Within HSE06 on r2SCAN geometries, an O atom (bonded to 1 In, 1 Ga and 1 Zn; 3.79 Å from the defect) at an O vacancy holding two H (charge +2; as one H on metal and a hydroxyl; the missing O was bonded to 2 Ga and 1 Zn; nearest metals Ga at 1.8 Å, Ga at 1.9 Å, Zn at 2.6 Å, Zn at 3.2 Å and Ga at 3.4 Å) in a-InGaZnO (In:Ga:Zn = 1:3:6) (remark: such values missed their lab check; a learned potential made the glass) is found to have a ¹⁷O QCC (C_Q) of 3.77 MHz.